Task: estimate the PBEsol result for CePt2Si2 (P4/nmm).
Answer: calculated E_gap 0.00 eV
In the lab, CePt2Si2 (P4/nmm) shows a band gap of 0 eV (CaBe2Ge2 type, a metal, no gap).

Q: What does LDA give for ordered HgTe₀.₅S₀.₅ (P4̄m2)?
A: The Θ_D (elastic) is 131.7 K.